gas-phase dissociation VO(OiPr)⁺ → V(OiPr) + O⁺ | ωB97M-V//ωB97X-D3(BJ) (remark: not checked against measurements; unsure, as CCSD(T) disagrees) | fragmentation energy at 0 K: 12.52 eV
TaF3Cl⁺ → Cl⁺ + TaF3 in the gas phase | ωB97M-V//ωB97X-D3(BJ) (remark: not checked against measurements) | fragmentation energy at 0 K: 9.52 eV